Simulation summary

[HSE06 on r2SCAN geometries] gallium zinc oxide (amorphous, 2 Ga per 1 Zn), O atom (bonded to 2 Ga at 1.80 to 1.83 Å), defect-free, melt-quenched sample 6 (remark: such values missed their lab check; a learned potential made the glass): quadrupole coupling C_Q of ¹⁷O = -5.47 MHz
[HSE06 on r2SCAN geometries] a-InGaZnO (In:Ga:Zn = 3:1:1), O atom (bonded to 2 In and 2 Zn at 1.89 to 2.21 Å), defect-free, melt-quenched sample 6 (remark: such values missed their lab check; a learned potential made the glass): quadrupole coupling C_Q of ¹⁷O = 1.63 MHz
[r2SCAN] gallium zinc oxide (amorphous, 5 Ga per 1 Zn), O atom (bonded to 3 Ga at 1.86 to 1.96 Å) (the highest in coupling of 3 such), defect-free, melt-quenched sample 8 (remark: such values missed their lab check; a learned potential made the glass): quadrupole coupling C_Q of ¹⁷O = 6.68 MHz, field-gradient asymmetry η = 0.21
[LAK on r2SCAN geometries] indium gallium oxide (amorphous, 1 In per 1 Ga), O atom (bonded to 1 In and 2 Ga; 3.58 Å from the defect) at an O vacancy (charge +2; the missing O was bonded to 1 In and 2 Ga; nearest metals Ga at 1.8 Å, In at 1.9 Å, Ga at 2.9 Å, Ga at 3.2 Å and In at 3.7 Å) (remark: such values missed their lab check; a learned potential made the glass): quadrupole coupling C_Q of ¹⁷O = 3.90 MHz
[r2SCAN] indium gallium oxide (amorphous, 1 In per 2 Ga), O atom (bonded to 1 In and 2 Ga; 3.83 Å from the defect) at interstitial H (charge -1; as a hydroxyl; nearest metals Ga at 2.5 Å, Ga at 2.6 Å, In at 2.6 Å, Ga at 2.8 Å and In at 2.8 Å) (remark: such values missed their lab check; a learned potential made the glass; metals trap two of the electrons, and in HSE06 such forms are almost never as stable as charge +1; includes a lasting rearrangement of the glass): quadrupole coupling C_Q of ¹⁷O = 5.37 MHz, field-gradient asymmetry η = 0.15
[r2SCAN] a-InGaZnO (In:Ga:Zn = 3:2:1), O atom (bonded to 3 In and 1 Zn; 2.58 Å from the defect) at an O vacancy (charge 0; the missing O was bonded to 1 In, 1 Ga and 2 Zn; nearest metals Ga at 1.7 Å, Zn at 2.0 Å, In at 2.4 Å, Zn at 2.5 Å and Ga at 3.2 Å) (remark: such values missed their lab check; a learned potential made the glass): quadrupole coupling C_Q of ¹⁷O = -2.75 MHz, field-gradient asymmetry η = 0.32
[LAK on r2SCAN geometries] gallium zinc oxide (amorphous, 1 Ga per 5 Zn), O atom (bonded to 1 Ga and 3 Zn; 3.14 Å from the defect) at interstitial H (charge -1; as a hydroxyl; nearest metals Ga at 2.4 Å, Zn at 2.4 Å, Zn at 2.8 Å, Zn at 3.0 Å and Zn at 3.1 Å) (remark: such values missed their lab check; a learned potential made the glass; metals trap two of the electrons, and in HSE06 such forms are almost never as stable as charge +1; includes a lasting rearrangement of the glass): quadrupole coupling C_Q of ¹⁷O = -0.89 MHz
[HSE06 on r2SCAN geometries] a-InGaZnO (In:Ga:Zn = 1:1:4), O atom (bonded to 1 In, 2 Ga and 1 Zn; to 1 In, 1 Ga and 1 Zn without the defect; 3.76 Å from the defect) at an O vacancy (charge +2; the missing O was bonded to 1 In, 1 Ga and 2 Zn; nearest metals Zn at 2.6 Å, In at 2.6 Å, Ga at 2.7 Å, Zn at 2.8 Å and Ga at 3.2 Å) (remark: such values missed their lab check; a learned potential made the glass): quadrupole coupling C_Q of ¹⁷O = -2.65 MHz
[r2SCAN] a-InGaZnO (In:Ga:Zn = 1:3:6), O atom (bonded to 2 Ga and 1 Zn at 1.89 to 1.94 Å), defect-free, melt-quenched sample 6 (remark: such values missed their lab check; a learned potential made the glass): quadrupole coupling C_Q of ¹⁷O = 5.49 MHz, field-gradient asymmetry η = 0.35
[HSE06 on r2SCAN geometries] a-InGaZnO (In:Ga:Zn = 1:1:2), O atom (neighbours In at 2.04 Å (which has 5 O), In at 2.12 Å (6 O), In at 2.23 Å (6 O), Zn at 2.25 Å (5 O); 3.05 Å from the defect) at an O vacancy (charge +2; the missing O was bonded to 2 In, 1 Ga and 1 Zn; nearest metals In at 2.3 Å, Zn at 2.5 Å, Ga at 2.8 Å, In at 2.8 Å and Ga at 3.0 Å) (remark: such values missed their lab check; a learned potential made the glass): quadrupole coupling C_Q of ¹⁷O = -4.00 MHz, field-gradient asymmetry η = 0.56
[LAK on r2SCAN geometries] amorphous InGaZnO4 of low density (5.24 g/cm³), O atom (bonded to 1 In, 1 Ga and 2 Zn; 2.61 Å from the defect) at an O vacancy with one H 2.1 Å away (charge -1; as H on metal; the missing O was bonded to 2 Ga and 1 Zn; the metals nearest to the vacant site are Ga at 1.4 Å, Ga at 1.4 Å, Zn at 1.9 Å, Ga at 3.8 Å and In at 3.8 Å) (remark: such values missed their lab check; a learned potential made the glass; metals trap two of the electrons, and in HSE06 such forms are almost never as stable as charge +1): quadrupole coupling C_Q of ¹⁷O = 2.31 MHz
[r2SCAN] non-crystalline In2O3, O atom (bonded to 4 In; 3.18 Å from the defect) at an O vacancy holding one H (charge +1; as H on metal; the missing O was bonded to 4 In; nearest metals In at 2.2 Å, In at 2.3 Å, In at 2.3 Å, In at 2.6 Å and In at 3.9 Å) (remark: such values missed their lab check; a learned potential made the glass; the sign means little, as η is near 1): quadrupole coupling C_Q of ¹⁷O = -3.01 MHz, field-gradient asymmetry η = 0.95
[r2SCAN] gallium zinc oxide (amorphous, 1 Ga per 2 Zn), O atom (bonded to 2 Ga and 1 Zn at 1.82 to 2.00 Å), defect-free, melt-quenched sample 3 (remark: such values missed their lab check; a learned potential made the glass): quadrupole coupling C_Q of ¹⁷O = 5.77 MHz, field-gradient asymmetry η = 0.44
[HSE06 on r2SCAN geometries] amorphous In-Ga-Zn oxide (In:Ga:Zn = 2:3:1), O atom (bonded to 1 In, 1 Ga and 2 Zn at 1.87 to 2.11 Å), defect-free, quenched sample 6 (remark: such values missed their lab check; a learned potential made the glass): quadrupole coupling C_Q of ¹⁷O = -2.82 MHz
[HSE06 on r2SCAN geometries] indium zinc oxide (amorphous, 1 In per 3 Zn), O atom (bonded to 1 In and 2 Zn; to 1 In and 3 Zn without the defect; 2.77 Å from the defect) at interstitial H (charge -1; as H on metal; nearest metals Zn at 1.6 Å, In at 1.9 Å, Zn at 2.7 Å, Zn at 3.0 Å and Zn at 3.1 Å) (remark: such values missed their lab check; a learned potential made the glass; usually not the lowest form at this charge): quadrupole coupling C_Q of ¹⁷O = 4.75 MHz
[r2SCAN] indium gallium oxide (amorphous, 1 In per 5 Ga), O atom (bonded to 3 Ga; 3.74 Å from the defect) at interstitial H (charge -1; as a hydroxyl; nearest metals Ga at 2.6 Å, Ga at 2.6 Å, Ga at 2.8 Å, Ga at 2.8 Å and In at 3.0 Å) (remark: such values missed their lab check; a learned potential made the glass; the structure isn't a minimum in HSE06; metals trap two of the electrons, and in HSE06 such forms are almost never as stable as charge +1; includes a lasting rearrangement of the glass): quadrupole coupling C_Q of ¹⁷O = 6.36 MHz, field-gradient asymmetry η = 0.32